According to r2SCAN+rVV10, MgBaS₂ (No. 63) has an abs(C_Q) for Mg of 3.43 MHz and a highest Mg NQR frequency of 0.995 MHz.
According to r2SCAN meta-GGA, RbAg₃CdC₆N₆ (No. 149) has an abs(C_Q) for N of 3.38 MHz and a highest N NQR frequency of 2.56 MHz.
At the r2SCAN+rVV10 level, GaHgSbTe (No. 160) shows an abs(C_Q) for Sb of 6.09 MHz, a highest Sb NQR frequency of 1.83 MHz, an electric field gradient (EFG) V_zz at tellurium nuclei of 17.5 ×10²¹ V/m² and an EFG asymmetry parameter η at the Te site of 0.00.
According to r2SCAN meta-GGA, Sr2ZrIrO6 (I4/m) has an abs(C_Q) for Zr of 0.681 MHz and a highest Zr NQR frequency of 0.204 MHz.
At the r2SCAN meta-GGA level, GaScS₃ (No. 62) shows an abs(C_Q) for Ga of 5.94 MHz and a highest Ga NQR frequency of 3.34 MHz.
According to r2SCAN meta-GGA, Pt8GaAl2 (Immm) has an abs(C_Q) for Al of 1.36 MHz and a highest Al NQR frequency of 0.385 MHz.
At the r2SCAN meta-GGA level, V₂Ta₂TiB₆ (No. 65) shows an abs(C_Q) for Ta of 465 MHz, a highest Ta NQR frequency of 99.7 MHz, an electric field gradient (EFG) V_zz at vanadium nuclei of 1.49 ×10²¹ V/m², an EFG asymmetry parameter η at the V site of 0.32, an abs(C_Q) for V of 1.88 MHz and a highest V NQR frequency of 0.398 MHz.
At the r2SCAN meta-GGA level, ScAuAl2 (Cmcm) shows an abs(C_Q) for Al of 2.72 MHz and a highest Al NQR frequency of 0.807 MHz.
According to r2SCAN meta-GGA, ZnCu₃Ge (No. 2) has an abs(C_Q) for Ge of 27.2 MHz and a highest Ge NQR frequency of 4.32 MHz.
At the r2SCAN+U level, SrCrP2O7 (P21/c) shows an abs(C_Q) for Cr of 9.52 MHz and a highest Cr NQR frequency of 4.84 MHz.
At the r2SCAN+rVV10 level, BiBa₈As₃I₄ (No. 166) shows an abs(C_Q) for As of 22.3 MHz and a highest As NQR frequency of 11.6 MHz.
At the r2SCAN meta-GGA level, Ga₄Ag₃MgLa₂ (No. 115) shows an abs(C_Q) for Mg of 3.56 MHz and a highest Mg NQR frequency of 1.07 MHz.